First-principles data

bare (0001) surface of α-Al2O3, surface Al atom (bonded to 3 O, and to O of the adsorbate; 0.3 Å above the adsorbate-free surface's top heavy atom; one of 3 alike) beside intact adsorbed Ti(OiPr)4, θ = 0.73 nm⁻²; r2SCAN ΔSCF on r2SCAN+rVV10 geometries (remark: its lab check passed, but had no case like this; its calibration, in a metal, may not carry over); BE(Al 2p3/2) relative to E_vac of the surface prior to adsorption (single-line experimental calibration) 78.40 eV
Ta2N (ditantalum nitride) (P-31m, trigonal), Cu(N) center, most stable of the symmetry-inequivalent sites, chemical-potential limits from the pure elements or the onset of spontaneous vacancies, other compounds neglected; PBEsol on r2SCAN geometries (remark: not checked against measurements); heat of solution of bulk copper at the Ta-rich limit 3.34 eV; heat of solution of bulk copper at the N-rich limit 6.51 eV
coherent epitaxial Hf film on V(100); rev-vdW-DF2 (remark: the same calculation in r2SCAN+rVV10 missed its lab check on wetting); wetting energy per atom for monolayer 1 (relative to unstrained bulk metal, negative if wetting is favorable) -0.31 eV; ΔE_f (ML 2) per atom vs. unstrained bulk metal 0.29 eV; ΔE_f (ML 3) per atom vs. unstrained bulk metal -0.03 eV; excess surface energy of the monolayer-covered substrate over the bare substrate, bulk-metal reference -0.55 J m-2; mean adatom binding energy in the first ML, gas-phase atom reference (positive = bound) 6.79 eV; energy per atom for the first ML to go subsurface, under the outermost substrate layer 1.06 eV
VSi2 (vanadium disilicide) (P6_222, hexagonal), suspended (0001)-oriented film, 0.84 nm in thickness,, 4 ML thick; DFT (r2SCAN) (remark: this method missed its lab check on elements' work functions; magnetic here, unlike the bulk, perhaps spuriously); workfunction ϕ 4.04 eV